| Crystal | Space group | Case | Method | Remark | Result |
|---|---|---|---|---|---|
| gaseous GaMe3(NH3) | - | name: amminetrimethylgallium | r2SCAN-D4//ωB97X-D3(BJ) | not checked against measurements | vertical ionization energy 8.43 eV; adiabatic ionization energy 7.57 eV |
| cubic Rh (rhodium metal) | Fm3̄m, cubic | sheared along [112̄] on the (111) plane with hydrostatic pressure held at 8 GPa, remaining stresses relaxed, stress and strain referenced to the hydrostatically compressed crystal | r²SCAN | - | strain enthalpy (at 1.4% shear strain) 1.3 meV/atom; strain enthalpy (at 3.5% shear strain) 7.7 meV/atom; strain enthalpy (at 7% shear strain) 29.4 meV/atom; strain enthalpy (at 10.5% shear strain) 61.9 meV/atom; strain enthalpy (at 12.2% shear strain) 80.7 meV/atom; strain enthalpy (at 14% shear strain) 100.5 meV/atom |
| monoclinic hafnia | - | nearest-neighbor Al_Hf–Va_O pair, charge 0, spin 1/2, on the O site with 3 Hf at a mean 2.08 Å, about C1 symmetry, nucleus: Hf with 6 O at 2.03 to 2.22 Å, with the most spin | PBEsol on HSE06 geometries | - | net spin on the atom (in its Voronoi cell) 0.299 electrons |
| clean Ir(111) surface | - | Ga atom (in CH3Ga; bonded to C, and to 3 Ir of the surface) of reacted GaMe3 (split into CH3Ga (on Ir) and 2 × CH3 (on Ir)), areal coverage of 0.98 per square nanometer | r2SCAN+rVV10 | other products may be lower | bond length Ga-C 1.94 Å; shortest bond length Ga-Ir (to the surface) 2.49 Å; longest bond length Ga-Ir (to the surface) 2.53 Å; height above the adsorbate-free surface's top heavy atom 2.0 Å |
| reaction RuCl4(g) + Si2H6(g) → Ru(s) + 2 SiCl2(g) + 3 H2(g) | - | - | r2SCAN+rVV10//rev-vdW-DF2 | this method missed its lab check, putting depositions too far uphill | electronic reaction energy -1.81 eV; reaction free energy with each gas at 1 bar (200 °C) -3.74 eV; reaction free energy with each gas at 1 bar (300 °C) -4.10 eV; reaction free energy with each gas at 1 bar (400 °C) -4.46 eV |
| gaseous Zr(NMe2)3(OH) | - | - | PBE0-D3(BJ) | - | Zr-N distance (centre to ligand) 2.040 Å; Zr-O distance (centre to ligand) 1.956 Å; intrinsic atomic orbital charge on the central Zr 1.45 e; Bader charge on the central Zr 2.46 e |
| NHNH(a) → NHN(a) + H(a) on the Cu(111) facet | - | - | harmonic transition-state theory on optB88-vdW//rev-vdW-DF2 | the same calculation in rev-vdW-DF2 missed its lab check on barriers | log10 of the forward rate constant in s⁻¹ (200 °C) 2.3; log10 of the forward rate constant in s⁻¹ (300 °C) 4.2; log10 of the forward rate constant in s⁻¹ (400 °C) 5.5; log10 of the backward rate constant in s⁻¹ (300 °C, per site at unit coverages) 5.6; log10 of the reaction probability per collision from the gas (300 °C) -5.0 |
| non-defective Si–O linkage near the a-SiO₂/a-InGaZnO₄ heterointerface (model 2) | - | 2.1 Å into the amorphous SiO2 from interface 1, total charge 0, reaction: Si-O + NH3 → Si-NH2 + H-O | r²SCAN | one path at one site in one model; may include a change elsewhere in the stack; only H's modes are counted, with one too many at the saddle; not checked against measurements | zero-point correction to the forward barrier (with hydrogen) -0.070 eV; zero-point correction to the forward barrier (with deuterium) -0.050 eV; zero-point correction to the reverse barrier (with hydrogen) -0.039 eV; zero-point correction to the reverse barrier (with deuterium) -0.027 eV; zero-point correction to the reaction energy (with hydrogen) -0.032 eV; zero-point correction to the reaction energy (with deuterium) -0.022 eV |
| low quartz (silica) | - | Fe_Si, charge +1, spin 3/2, about C2 symmetry, nucleus: O with 2 Si at 1.60 to 1.63 Å, 4.22 Å from the atom with the most spin, mean of 2 alike, the higher in isotropic coupling's size of 2 such | r2SCAN on HSE06 geometries | in a test radical the isotropic part was over 25% off the all-electron value | isotropic ¹⁷O hyperfine coupling a 0.49 MHz; axial ¹⁷O hyperfine coupling b (A∥ = a + 2b) 0.55 MHz |
| amorphous multicomponent oxide with In, Ga and Zn cations in a mole ratio of 1:3:2 | - | Ga atom (bonded to 4 O at 1.83 to 1.91 Å), pristine, quenched model 7 | r2SCAN with semicore states | such values missed their lab check; a learned potential made the glass | quadrupole coupling C_Q of ⁷¹Ga -15.1 MHz |
| Al3Li | Pm-3m | Li vacancy | PBEsol + dilute-defect thermodynamics | not checked against measurements; defects are too plentiful for the dilute model | effective formation energy at low temperature (stoichiometric crystal) 0.66 eV |
| an extra O atom in amorphous Ta50Si20N30 | - | in one cell, at the highest saddle of the easiest endless path, with nearby atoms Ta 2.02, Ta 2.17, Ta 2.27 Å away, without zero-point energy | RPBE on rescaled r2SCAN geometries | not checked against measurements; for H in metallic glasses such barriers are mostly above the measured ones; a learned potential made the glass | activation energy of permeation (per atom, from triplet O2 gas) -0.97 eV |
| cubic AlMo₃ | Pm3̄n, cubic | Va_Al | PBEsol + defect scattering theory | not checked against measurements | residual resistivity in the dilute limit 6.07 μΩ cm per at.% |
| scission of surface-bound CH₂CN into surface-bound CH₂ and CN on the Al/Co termination of CoAl(110) | - | - | harmonic transition-state theory on rev-vdW-DF2 | this method missed its lab check on barriers | log10 of the forward rate constant in s⁻¹ (200 °C) 2.0; log10 of the forward rate constant in s⁻¹ (300 °C) 4.0; log10 of the forward rate constant in s⁻¹ (400 °C) 5.3; log10 of the backward rate constant in s⁻¹ (300 °C, per site at unit coverages) 2.7 |
| wurtzite aluminum nitride | P6₃mc, hexagonal | B_Al, most stable geometry for each charge state | DD-r2SCAN | not checked against measurements | relaxation volume (charge +1, Fermi level at the valence band top) -4.6 Å³; relaxation volume (charge +1, Fermi level at the conduction band bottom) 2.4 Å³; slope of the formation energy with tensile biaxial strain in the (001) plane (charge +1, Fermi level at the valence band top) 172 meV/%; slope of the formation energy with tensile strain under uniaxial stress along [100] (charge +1, Fermi level at the valence band top, minimum over orientations) 35 meV/%; slope of the formation energy with tensile strain under uniaxial stress along [100] (charge +1, Fermi level at the valence band top, maximum over orientations) 113 meV/% |
| the gas-phase dissociative electron attachment e⁻ + SiHCl2Br → SiHCl2⁻ + Br | - | - | r2SCAN-D4//ωB97X-D3(BJ) | not checked against measurements | thermochemical threshold energy at 0 K 1.75 eV |